Q: What does DFT-r2SCAN give for 119Sn Mössbauer spectroscopy of intermetallic TbPdSn (Pnma)?
A: The isomer shift (IS) at the Sn site relative to CaSnO$_{3}$ or SnO$_{2}$ is 1.67 mm/s, the QS(Sn) is -0.95 mm/s, the tin electric field gradient (V$_{zz}$) is 11.5 ×10²¹ V/m² and the electric field gradient asymmetry η at the tin nucleus is 0.01.